Simulation summary

According to PBEsol, Al12 Mo1 Nb1 Ti2 (Pmmm) has a lattice constant a of 3.803 Å, a lattice constant b of 7.604 Å and a lattice constant c of 8.511 Å. According to PBEsol, a Zn substitutional on B in B1 Ba1 F2 In1 O3 (P-62c) (1 of 6 replaced) has a lattice constant a of 5.087 Å, a lattice constant c of 9.571 Å, a mean distance from the doped site to its 3 nearest neighbours of 1.815 Å and a change in volume per atom of 2.162 %. At the PBE level, iron (I4/mmm) shows a lattice constant a of 2.418 Å and a lattice constant c of 3.687 Å. At the PBE+D3(BJ) level, an As substitutional on S in Pt2 S1 Se2 Te1 (P3m1) (1 of 4 replaced) shows a lattice constant a of 3.809 Å, a lattice constant c of 9.582 Å, a mean distance from the doped site to its 3 nearest neighbours of 2.536 Å and a change in volume per atom of 0.644 %. According to PBEsol, a Na substitutional on Sr in As1 In1 Sr1 (P3m1) (25% Na-doped) has a lattice constant a of 4.261 Å, a lattice constant c of 5.395 Å, a mean distance from the doped site to its 3 nearest neighbours of 3.035 Å and a change in volume per atom of -2.719 %. At the PBEsol level, Cd1 Hg1 Se1 Te1 (P3m1) shows a lattice constant a of 4.462 Å and a lattice constant c of 7.304 Å. According to PBEsol, a Ni substitutional on Fe in F2 Fe2 O8 S1 Te1 (C2) (1 of 4 replaced) has a lattice constant a of 7.524 Å, a lattice constant b of 7.262 Å, a lattice constant c of 7.510 Å, a mean distance from the doped site to its 6 nearest neighbours of 1.925 Å and a change in volume per atom of -1.399 %. At the PBE level, a Mg substitutional on Ga (3-fold site) in Al1 As1 Ga1 N1 (P3m1) (12.5% Mg-doped) shows a lattice constant a of 3.591 Å, a lattice constant c of 12.11 Å, a mean distance from the doped site to its 3 nearest neighbours of 2.216 Å and a change in volume per atom of 0.018 %. According to PBE, Ge1 N4 Si2 (P21/m) has a lattice constant a of 7.813 Å, a lattice constant b of 2.994 Å, a lattice constant c of 7.850 Å and a β of the conventional cell of 119.7 °. At the PBEsol level, a F substitutional on O (site 1 of 3) in K1 La1 O6 Ta2 (Cmmm) (1 of 18 replaced) shows a lattice constant a of 5.694 Å, a lattice constant b of 5.691 Å, a lattice constant c of 8.058 Å, a mean distance from the doped site to its 2 nearest neighbours of 2.116 Å and a change in volume per atom of 0.901 %. According to PBEsol, a C substitutional on N (next to 1 Ge and 2 Si) in Ge1 N8 Si5 (I-4) (1 of 16 replaced) has a lattice constant a of 6.526 Å, a lattice constant c of 6.571 Å, a mean distance from the doped site to its 3 nearest neighbours of 1.835 Å and a change in volume per atom of 1.153 %. At the PBE level, an In substitutional on Mg in Mg3 S4 Zn1 (Pm-3m) (16.7% In-doped) shows a lattice constant a of 5.258 Å, a mean distance from the doped site to its 6 nearest neighbours of 2.674 Å and a change in volume per atom of 3.669 %. At the PBE level, Ba1 H2 Se2 Ti1 (Pmm2) shows a lattice constant a of 3.707 Å, a lattice constant b of 3.886 Å and a lattice constant c of 7.198 Å. At the PBEsol level, a Mn substitutional on Al in Al1 Ga3 N4 (Pm) (1 of 4 replaced) shows a lattice constant a of 5.148 Å, a lattice constant b of 3.187 Å, a lattice constant c of 5.465 Å, a mean distance from the doped site to its 4 nearest neighbours of 1.961 Å and a change in volume per atom of 0.637 %. At the PBEsol level, a Se substitutional on C in C1 N1 Nb1 Ta1 (P3m1) (1 of 9 replaced) shows a lattice constant a of 3.037 Å, a lattice constant c of 5.531 Å, a mean distance from the doped site to its 6 nearest neighbours of 2.410 Å and a change in volume per atom of 3.383 %. According to LDA, a Bi substitutional on S in Au3 S2 Ta1 Te2 (Cmm2) (doped with 25% bismuth, biaxially strained by -0.8% in the ordered crystal's own (010) plane) has a lattice constant a of 8.106 Å, a lattice constant b of 8.768 Å, a lattice constant c of 5.881 Å, a mean distance from the doped site to its 4 nearest neighbours of 2.780 Å and a change in volume per atom of 0.208 %. According to PBE+D3(BJ), NbMoWS6 (P1) has a lattice constant a of 5.562 Å, a lattice constant b of 5.562 Å, a lattice constant c of 6.152 Å, a density of 5.969 g/cm³, a mean distance to the nearest neighbour of 2.409 Å and a mean spacing of the layers of 5.867 Å. According to PBEsol, a Pd substitutional on Rh in Al2 Rh1 Ru3 Ti2 (P4/mmm) (1 of 4 replaced) has a lattice constant a of 3.043 Å, a lattice constant c of 11.97 Å, a mean distance from the doped site to its 14 nearest neighbours of 2.845 Å and a change in volume per atom of 0.401 %. According to PBEsol, Sn substituting for P in Ga3PAs2 (Imm2) (1 in 5) has a lattice constant a of 3.992 Å, a lattice constant b of 11.87 Å, a lattice constant c of 5.649 Å, a mean distance from the doped site to its 4 nearest neighbours of 2.566 Å and a change in volume per atom of 2.448 %. According to r²SCAN, a W substitutional on Ta in C5 Nb3 Ta2 (R-3m) (1 of 8 replaced) has a lattice constant a of 3.160 Å, a lattice constant c of 38.70 Å, a mean distance from the doped site to its 6 nearest neighbours of 2.219 Å and a change in volume per atom of -0.356 %. At the LDA level, a Ge substitutional on Si in Ag2 O6 Si1 Te1 (R3) (1 of 4 replaced) shows a lattice constant a of 5.000 Å, a lattice constant c of 16.55 Å, a mean distance from the doped site to its 6 nearest neighbours of 1.902 Å and a change in volume per atom of 1.075 %. At the PBEsol level, a Bi substitutional on Mg in perovskite potassium magnesium fluoride (Pm-3m) (25% Bi-doped) shows a lattice constant a of 4.172 Å, a mean distance from the doped site to its 6 nearest neighbours of 2.350 Å and a change in volume per atom of 14.39 %. At the PBEsol level, Y3Si2I (P-3m1) shows a lattice constant a of 4.137 Å and a lattice constant c of 10.61 Å. At the PBE+D3(BJ) level, a Cl substitutional on Se (next to 1 Sn and 2 Ti) in S4 Se2 Sn2 Ti1 (Cm) (25% Cl-doped) shows a lattice constant a of 13.19 Å, a lattice constant b of 3.617 Å, a lattice constant c of 8.773 Å, a mean distance from the doped site to its 3 nearest neighbours of 2.677 Å and a change in volume per atom of 0.910 %.